{"formula": "ordered Cd₀.₂₅Hg₀.₇₅S₀.₅Se₀.₅", "sg": "#38", "xc": "r2SCAN+D3(BJ)", "remark": "doubtful: it includes the strain energy of another functional's geometry", "formation enthalpy [eV/atom]": -0.4}
{"formula": "ordered Ge₀.₇₅Sn₀.₂₅Pb", "sg": "#8", "xc": "r2SCAN", "formation enthalpy [eV/atom]": 0.2}
{"formula": "Hg₂ZnS₃", "sg": "#36", "xc": "WC", "remark": "doubtful: it includes the strain energy of another functional's geometry", "formation enthalpy [eV/atom]": -0.4}
{"formula": "SrCaPtAu", "sg": "#216", "xc": "HSE06", "remark": "doubtful: it includes the strain energy of another functional's geometry", "formation enthalpy [eV/atom]": -0.8}
{"formula": "SnSi8C", "sg": "Cm", "xc": "r2SCAN", "formation enthalpy [eV/atom]": 0.2}
{"formula": "In₃Ga₃NP₄As", "sg": "#1", "xc": "PBEsol", "formation enthalpy [eV/atom]": -0.2}
{"formula": "SnPb5S3Se3", "sg": "Cm", "xc": "r2SCAN", "formation enthalpy [eV/atom]": -0.6}
{"formula": "Sc2TeSe", "sg": "R3m", "xc": "OFR2", "remark": "doubtful: it includes the strain energy of another functional's geometry", "formation enthalpy [eV/atom]": -1.5}
{"formula": "Y₇Ni₂Se₂", "sg": "#44", "xc": "SOGGA", "remark": "doubtful: it includes the strain energy of another functional's geometry", "formation enthalpy [eV/atom]": -0.8}
{"formula": "KOsOCl4", "sg": "C2/m", "xc": "HSE06+D3(BJ)", "remark": "doubtful: it includes the strain energy of another functional's geometry", "formation enthalpy [eV/atom]": -1.1}
{"formula": "Ru₂BiPb₃", "sg": "#12", "xc": "HSE06", "formation enthalpy [eV/atom]": 0.2}
{"formula": "ScZrIn", "sg": "P63/mmc", "xc": "HSE06", "remark": "doubtful: it includes the strain energy of another functional's geometry", "formation enthalpy [eV/atom]": -0.4}